Computed values

one Ni atom on free-standing monolayer h-BN with a four-atom hole (one B and its three neighbours), where it lands
functional: r²SCAN+rVV10
remark: this method missed its lab check
distance from the sheet's mid-plane: 0.00 angstrom

one Sc atom on free-standing monolayer h-BN with a four-atom hole (one N and its three neighbours), where it lands
functional: r²SCAN+rVV10
remark: this method missed its lab check
distance from the sheet's mid-plane: 0.01 angstrom

one K atom on free-standing pristine monolayer 1T-HfS2, where it lands
functional: r²SCAN+rVV10
remark: this method missed its lab check
distance from the sheet's mid-plane: 3.72 angstrom

K adatom on free-standing tetravacancy graphene (missing one C and its 3 nearest neighbours), where the atom settles on the sheet
functional: r²SCAN+rVV10
remark: this method missed its lab check
distance from the sheet's mid-plane: 2.00 angstrom

lone nickel atom on a free-standing one-layer 1H-TaS2 membrane with one vacant S column (two S atoms missing), where the atom settles on the sheet
functional: rev-vdW-DF2
remark: the same calculation in r2SCAN+rVV10 missed its lab check
distance from the sheet's mid-plane: 1.19 angstrom

single Al adatom on a free-standing pristine 1T-PtSe2 monolayer, where the atom settles on the sheet
functional: r²SCAN+rVV10
remark: this method missed its lab check
distance from the sheet's mid-plane: 2.78 angstrom

single Re atom on freestanding pristine monolayer 1H-MoTe2, where the atom settles on the sheet
functional: r²SCAN+rVV10
remark: this method missed its lab check
distance from the sheet's mid-plane: 2.74 angstrom

individual K atom on a free-standing 1H-WS2 membrane with a single-atom W vacancy, at the top of the penetration barrier
functional: r²SCAN+rVV10
distance from the sheet's mid-plane: 1.61 angstrom
net atomic charge of K from Bader analysis: 0.76 e
Hirshfeld-partitioned spin magnetization on K: 0.01 μ_B
net magnetic moment (spin): 1 μ_B
d_min(K–S): 2.59 angstrom
d_min(K–W): 3.69 angstrom

Ir adatom on a free-standing 1H-WS2 monolayer with two neighbouring V_S2 column vacancies, top and bottom S missing in each, where the atom settles on the sheet
functional: r²SCAN+rVV10
remark: this method missed its lab check
distance from the sheet's mid-plane: 1.80 angstrom

W adatom on freestanding h-BN (monolayer) with a four-atom pore, made by removing one N and its three neighbours, with each of the 6 rim atoms capped by a single H, at the top of the penetration barrier
functional: r²SCAN+rVV10
distance from the sheet's mid-plane: 0.39 angstrom
net atomic charge of W from Bader analysis: 0.37 e
Hirshfeld-partitioned spin magnetization on W: 1.72 μ_B
net magnetic moment (spin): 2 μ_B
d_min(W–B): 2.10 angstrom
d_min(W–N): 2.13 angstrom

one Mn adatom on unsupported graphene with one missing C atom, under 6% biaxial tension, at the top of the penetration barrier
functional: r²SCAN+rVV10
distance from the sheet's mid-plane: 0.00 angstrom
net atomic charge of Mn from Bader analysis: 1.14 e
Hirshfeld-partitioned spin magnetization on Mn: 2.90 μ_B
net magnetic moment (spin): 3 μ_B
d_min(Mn–C): 1.81 angstrom
E_def(sheet): 0.21 eV

Pt adatom on free-standing graphene with a hexavacancy (one six-membered ring missing) whose 6 rim atoms are replaced by O, at the top of the penetration barrier
functional: r²SCAN+rVV10
distance from the sheet's mid-plane: 1.81 angstrom
net atomic charge of Pt from Bader analysis: 0.43 e
Hirshfeld-partitioned spin magnetization on Pt: 0.00 μ_B
net magnetic moment (spin): 0 μ_B
d_min(Pt–O): 1.88 angstrom
d_min(Pt–C): 1.88 angstrom